Calculated properties

According to PET-OMAD-S+D3(BJ) (machine-learned potential), Cu2GaAlSeS3 in P1 (remark: without LO-TO splitting) has an ω_max(Γ) of 444 cm-1.
According to HSE06+D3, Mg2H2O3 in P-3m1 (-3% strain along the [11-20] axis, no transverse cell relaxation) (remark: without LO-TO splitting) has an ω_max(Γ) of 3997 cm-1.
At the r2SCAN level, ZrAgAl in P-6m2 (+1.5% strain along the [0001] axis, no transverse cell relaxation) (remark: without LO-TO splitting) shows an ω_max(Γ) of 308 cm-1.
At the PET-OMat-S (machine-learned potential) level, InAu2Sb in R-3m (remark: doubtful: it relaxed to a cell whose proportions differ from the given one's by over 8%; without LO-TO splitting) shows an ω_max(Γ) of 100 cm-1.
According to r2SCAN, TaNi5 in Cmmm (remark: without LO-TO splitting) has an ω_max(Γ) of 275 cm-1.
According to PBEsol, Ag2CO3 in P21/m (+0.75% biaxial strain in the (010) plane) (remark: without LO-TO splitting) has an ω_max(Γ) of 1496 cm-1.
At the HSE06 level, FrK3Br4 in Cmmm (remark: without LO-TO splitting) shows an ω_max(Γ) of 123 cm-1.
According to MACE-MPA-0 (machine-learned potential), Hf4PbGe in I422 (remark: without LO-TO splitting) has an ω_max(Γ) of 197 cm-1.